DFT results

## rhombohedral AgScSeS [R3m]
r2SCAN meta-GGA results
K/G: 3.38
longitudinal speed of sound: 4.43 km s⁻¹
transverse sound velocity: 2.04 km s⁻¹
average elastic wave velocity vm: 2.30 km s⁻¹
Debye temperature: 243 K
amorphous limit of the lattice thermal conductivity: 0.60 W/m-K

## tetragonal rubidium tetracyanoborate [I4₁/a]
r2SCAN meta-GGA results
C–N nearest-neighbor distance: 1.15 Å
B–C nearest-neighbor distance: 1.59 Å
Rb–N nearest-neighbor distance: 3.06 Å

## monoclinic Cu₂MnSnTe₃S [Cm]
r2SCAN+rVV10 shifted to the HSE06 gap results
refractive index at 589 nm at 25° to the c axis: 3.05
index of refraction at 36° to the b-axis for a wavelength of 589 nm: 3.27
index of refraction at 55° to the b-axis for a wavelength of 589 nm: 3.38

## Mn6Ga5 [P63/mmc]
r2SCAN meta-GGA results
N_3d(EF) of Mn in states/(eV·Mn atom): 0.59
N_4s(EF) of Ga in states/(eV·Ga atom): 0.039
N_4p(EF) of Ga in states/(eV·Ga atom): 0.24

## tetragonal Sc₄RuZn₃ [P4/mmm]
r2SCAN meta-GGA results
interband contribution to ε2 at 3 eV: 14
interband contribution to ε2 at 5 eV: 9.5

## orthorhombic Mo₂RhIr₅ [Amm2]
r2SCAN meta-GGA results
CIE L*: 83
CIE 1976 a* coordinate: 0.00
CIELAB yellow-blue coordinate b*: -2
C* (CIELAB color): 2

## Ba2Mg6ZnIn [R-3m]
r2SCAN meta-GGA results
density of electronic states at εF: 0.46 per eV per atom

## cubic lithium aluminum nitride [Ia-3]
r2SCAN meta-GGA results
Al quadrupolar coupling constant CQ (absolute value): 0.990 MHz
highest-frequency Al NQR line: 0.297 MHz

## Tl2AgCaBr5 [Cmc21]
r2SCAN+rVV10 results
DOS effective mass md* of the conduction band: 1.4 m0
conduction-band effective DOS at 300 K: 4.3e+19 cm⁻³
energy separation between the two lowest conduction bands: 0.61 eV
hole effective mass mh*: 2.6 m0
hole DOS effective mass: 4.1 m0
effective valence band density of states (300 K): 2.1e+20 cm⁻³

## γ-cobalt metavanadate [P-1]
r2SCAN+U results
modulus of elasticity in shear: 55.1 GPa
Young's modulus: 140 GPa
Poisson coefficient: 0.27
density ρ: 4.28 g/cm^3
K: 95.9 GPa
elastic anisotropy (universal index): 0.51

## monoclinic C₁₆H₁₂N₆O₂ [P2₁/c]
r2SCAN+rVV10 results
DOS effective mass md* of the conduction band: 1.9 m0
conduction-band effective DOS at 300 K: 6.7e+19 cm⁻³
energy separation between the two lowest conduction bands: 0.00 eV
hole effective mass mh*: 6.8 m0
hole DOS effective mass: 6.1 m0
effective valence band density of states (300 K): 3.8e+20 cm⁻³

## monoclinic CaY₂Ni₄In₂ [C2/m]
r2SCAN meta-GGA results
reflectance at 450 nm: 52 %
reflectance at 550 nm: 52 %
reflectance at 633 nm: 54 %
reflectance at 650 nm: 55 %

## trigonal V₄Au₂CN [P-3m1]
r2SCAN meta-GGA results
logarithmic derivative of the magnetic moment with respect to volume: 6.76
K: 190 GPa

## monoclinic KBaTiF₆ [C2/c]
HSE06 hybrid DFT results
max abs(m) in Ti atomic spheres: 0.72 μ_B

## monoclinic Ti₃Ni₂Rh [P2/m]
r2SCAN meta-GGA results
remark: metallic, and in good metals electrons carry most of the heat
K/G: 3.41
longitudinal speed of sound: 5.81 km s⁻¹
transverse sound velocity: 2.67 km s⁻¹
average elastic wave velocity vm: 3.01 km s⁻¹
Debye temperature: 373 K
amorphous limit of the lattice thermal conductivity: 1.1 W/m-K

## monoclinic AgCuOS [P2₁/m]
r2SCAN meta-GGA results
logarithmic derivative of the magnetic moment with respect to volume: 0.82
K: 72.7 GPa